monoclinic gallium niobate (GaNbO4) [C2/m, monoclinic], (001) facet; r²SCAN; E_vac − E_CBM (semilocal DFT) 3.36 eV; ionization energy (IE) calculated with a semilocal XC functional 7.49 eV
monoclinic yttrium orthoaluminate (YAlO3) [C2/c, monoclinic], (001) facet; r²SCAN; E_vac − E_CBM (semilocal DFT) 1.14 eV; ionization energy (IE) calculated with a semilocal XC functional 7.12 eV
tetragonal AgIn2SbTe2 [I-4m2, tetragonal], (001) facet; r2SCAN+rVV10; E_vac − E_CBM (semilocal DFT) 4.60 eV; ionization energy (IE) calculated with a semilocal XC functional 4.83 eV
rhombohedral ordered Sr0.5Ca1.5NF [R-3m, rhombohedral], (10-116) facet; r²SCAN; E_vac − E_CBM (semilocal DFT) 0.61 eV; ionization energy (IE) calculated with a semilocal XC functional 2.77 eV
monoclinic DyK3O6Sc2 [C2/m, monoclinic], (131) facet; r²SCAN (remark: 4f levels left out); E_vac − E_CBM (semilocal DFT) 0.02 eV; ionization energy (IE) calculated with a semilocal XC functional 4.27 eV
stillwellite-type barium borophosphate, (10-10) facet; r2SCAN+rVV10; E_vac − E_CBM (semilocal DFT) 0.80 eV; ionization energy (IE) calculated with a semilocal XC functional 7.19 eV
Sc2TiO5 [C2/c], (10-1) surface; r²SCAN (remark: about 0.9 eV more on a face of like energy); E_vac − E_CBM (semilocal DFT) 3.33 eV; ionization energy (IE) calculated with a semilocal XC functional 6.76 eV
BiScSnO6 [Pnc2], (013) surface; r2SCAN+rVV10; E_vac − E_CBM (semilocal DFT) 5.99 eV; ionization energy (IE) calculated with a semilocal XC functional 7.54 eV
monoclinic CrNb4O20SiV2 [Pm, monoclinic], (010) facet; r2SCAN+rVV10 (remark: a learned potential puts a cut that couldn't be used 0.21 J/m² lower); E_vac − E_CBM (semilocal DFT) 6.81 eV; ionization energy (IE) calculated with a semilocal XC functional 8.65 eV
monoclinic BeCs2I4 [C2/m, monoclinic], (001) facet; r2SCAN+rVV10 (remark: about 0.8 eV less on a face of like energy); E_vac − E_CBM (semilocal DFT) 1.55 eV; ionization energy (IE) calculated with a semilocal XC functional 5.62 eV
rhombohedral Dy6O12Os [R-3, rhombohedral], (0001) facet; r2SCAN+rVV10 (remark: 4f levels left out); E_vac − E_CBM (semilocal DFT) 4.77 eV; ionization energy (IE) calculated with a semilocal XC functional 4.96 eV
tetragonal La2MoO6 [I-42m, tetragonal], (101) facet; r²SCAN (remark: about 0.5 eV more on a face of like energy); E_vac − E_CBM (semilocal DFT) 1.91 eV; ionization energy (IE) calculated with a semilocal XC functional 6.04 eV
Zn2Ti3O8 [P63mc], (10-10) surface; r2SCAN+rVV10 (remark: a learned potential puts a cut that couldn't be used 0.27 J/m² lower; the crystal distorts in a learned potential); E_vac − E_CBM (semilocal DFT) 4.03 eV; ionization energy (IE) calculated with a semilocal XC functional 6.75 eV
triclinic GdNb2O6 [P-1, triclinic], (112) facet; r2SCAN+rVV10; E_vac − E_CBM (semilocal DFT) 3.15 eV; ionization energy (IE) calculated with a semilocal XC functional 3.66 eV
monoclinic vanadium(V) oxide (V2O5) [C2/m, monoclinic], (001) facet; r2SCAN+rVV10; E_vac − E_CBM (semilocal DFT) 6.83 eV; ionization energy (IE) calculated with a semilocal XC functional 8.80 eV; vs experiment: V2O5 (Pmmn): electron affinity 6.46 eV
Cs4Ni2Te5S [Pm], (001) surface; r2SCAN+rVV10; E_vac − E_CBM (semilocal DFT) 2.36 eV; ionization energy (IE) calculated with a semilocal XC functional 2.76 eV
triclinic Cs8O12Pb7Sn [P1, triclinic], (011) facet; r²SCAN (remark: about 0.4 eV more on a face of like energy); E_vac − E_CBM (semilocal DFT) 0.66 eV; ionization energy (IE) calculated with a semilocal XC functional 3.13 eV
cubic boron arsenide [F-43m, cubic], (110) facet; r2SCAN+rVV10; E_vac − E_CBM (semilocal DFT) 3.88 eV; ionization energy (IE) calculated with a semilocal XC functional 5.22 eV
monoclinic Ba2Ca2Cu2Ga2O6SSe [P21/m, monoclinic], (010) facet; r2SCAN+rVV10 (remark: about 0.8 eV less on a face of like energy; the crystal distorts in a learned potential); E_vac − E_CBM (semilocal DFT) 3.34 eV; ionization energy (IE) calculated with a semilocal XC functional 4.27 eV
triclinic Br14H8N2S20ThW6 [P-1, triclinic], (001) facet; r2SCAN+rVV10; E_vac − E_CBM (semilocal DFT) 2.37 eV; ionization energy (IE) calculated with a semilocal XC functional 4.76 eV
monoclinic ordered Ge0.05Si0.95C [Pm, monoclinic], (010) facet; r2SCAN+rVV10; E_vac − E_CBM (semilocal DFT) 3.32 eV
Li2Cr2O7 [C2/c], (011) surface; r2SCAN+rVV10 (remark: about 0.5 eV less on a face of like energy); E_vac − E_CBM (semilocal DFT) 5.81 eV; ionization energy (IE) calculated with a semilocal XC functional 8.45 eV
trigonal Ba2Cs2O4Sr [P3m1, trigonal], (0001) facet; r2SCAN+rVV10; E_vac − E_CBM (semilocal DFT) -0.24 eV; ionization energy (IE) calculated with a semilocal XC functional 1.55 eV
alpha-AgSO4 [C2/c], (001) surface; r2SCAN+rVV10; E_vac − E_CBM (semilocal DFT) 6.93 eV; ionization energy (IE) calculated with a semilocal XC functional 7.43 eV